DFT results

Y3NiIn5, (10-10)-oriented slab, about 13 Å thick (on the ordered crystal's own axes), with Tl for the outermost In by HISS → theoretical band gap 0.00 eV
UCrO4 (space group No. 14) by DFT (PBEsol) (remark: doubtful: the gap is so narrow that the bands may be crossed or inverted) → theoretical band gap 0.09 eV
(10-10) PdAu3Cu2In3 surface (space group No. 189), 13.2 Å film by vdW-DF3-opt1 → theoretical band gap 0.00 eV
TlPtAsO6 (space group P312) by DFT (LDA) (remark: doubtful: the gap is so narrow that the bands may be crossed or inverted) → theoretical band gap 0.12 eV
Cr4AgZnTe5Se3 (space group Cm) by hybrid DFT (HSE06) → theoretical band gap 0.00 eV
(110) Ni2CuSb surface (space group No. 225), 10.4 Å film by DFT (LDA) → theoretical band gap 0.00 eV
Cr3CoTe4Br4 (space group P1) by HISS → theoretical band gap 0.47 eV
(10-10) Au5CuSn6 surface (space group No. 162), 19.3 Å film by hybrid DFT (HSE06) → theoretical band gap 0.00 eV
(010) Sr4Ca3Zn2 surface (space group No. 12), 4.2 Å film by DFT (r2SCAN) → theoretical band gap 0.00 eV
(110) CoPtZn2 surface (space group No. 225), 4.2 Å film by hybrid DFT (HSE06) → theoretical band gap 0.00 eV
(11-20) In5AsSb4 surface (space group No. 166), 8.4 Å film by DFT (PBEsol) → theoretical band gap 0.00 eV
(110) V8Au surface (space group No. 139), 12.5 Å film by r2SCAN+SOC → theoretical band gap 0.00 eV
(001) TiV2Si6 surface (space group No. 21), 12.8 Å film by DFT (r2SCAN) → theoretical band gap 0.00 eV
Ag2In2GeO6 (space group C2/m), (010) surface, 9.5 Å film by hybrid DFT (HSE06) → theoretical band gap 1.70 eV
Ti3In3Al2 (space group P-62m) by HSE12s → theoretical band gap 0.00 eV
(10-10) Zr2CoGa3 surface (space group No. 194), 4.5 Å film by hybrid DFT (HSE06) → theoretical band gap 0.00 eV
LiScIrSb (space group No. 216) by HISS → theoretical band gap 1.57 eV
Cd2TaN3 (space group No. 12) by DD-r2SCANH → theoretical band gap 2.17 eV
YbCu2Si2, (100)-oriented slab, about 8 Å thick, with Pt for the outermost Cu by hybrid DFT (HSE06) → theoretical band gap 0.00 eV
Mo2C, (11-20)-oriented slab, about 10 Å thick by DFT (r2SCAN) → theoretical band gap 0.00 eV
(111) Hf6Al2N surface (space group No. 225), 5.0 Å film by hybrid DFT (HSE06) → theoretical band gap 0.00 eV
Ge3S2I2 (space group No. 12) by hybrid DFT (HSE06) → theoretical band gap 1.32 eV
V4Al5 (space group I4/mmm) by PBEsol+SOC → theoretical band gap 0.00 eV
HfZrSn2S8, (100)-oriented slab, about 12 Å thick, with Te for the outermost S by hybrid DFT (HSE06) → theoretical band gap 0.60 eV